Computed values

When a neutral Te vacancy (site 2 of 2) in Mo4S3Se3Te2 (Pm) (24-atom cell) is calculated with PBE+D3(BJ), the mean outward relaxation of the nearest neighbours around the defect is -0.070 Å and the maximum atomic displacement in the host lattice is 0.129 Å.
We ran DFT (PBEsol) on a v_Si× center (site 1 of 2) in trigonal WSiC₂ (P3m1) (32-atom supercell) and found that its mean outward relaxation of the nearest neighbours around the defect is 0.198 Å and its maximum atomic displacement in the host lattice is 0.226 Å.
When a v_F× center in B1 LiF (54-atom supercell) is calculated with DFT (r2SCAN), the mean outward relaxation of the nearest neighbours around the defect is 0.036 Å and the maximum atomic displacement in the host lattice is 0.036 Å.
When a v_Cd× center (site 3 of 4) in monoclinic Hg₂Cd₄SSe₅ (Cm) (36-atom supercell) is calculated with DFT (r2SCAN), the mean outward relaxation of the nearest neighbours around the defect is -0.156 Å and the maximum atomic displacement in the host lattice is 0.220 Å.
When a neutral Sb-on-As antisite in Al2SbAs (P-4m2) (32-atom cell) is calculated with DFT (PBEsol), the mean outward relaxation of the nearest neighbours around the defect is 0.152 Å and the maximum atomic displacement in the host lattice is 0.153 Å.
When a v_Cu× center in tetragonal In₂CuLiSe₄ (I4̄) (32-atom supercell) is calculated with DFT (PBEsol), the mean outward relaxation of the nearest neighbours around the defect is -0.134 Å and the maximum atomic displacement in the host lattice is 0.152 Å.
We ran DFT (r2SCAN) on a neutral Sb vacancy in CuAu-ordered Ga2AsSb (P-4m2) (32-atom cell) and found that its mean outward relaxation of the nearest neighbours around the defect is -0.478 Å and its maximum atomic displacement in the host lattice is 0.693 Å.
We ran PBE+D3(BJ) on a v_Te× center in trigonal TaWSe₃Te (P3m1) (24-atom supercell) and found that its mean outward relaxation of the nearest neighbours around the defect is -0.174 Å and its maximum atomic displacement in the host lattice is 0.219 Å.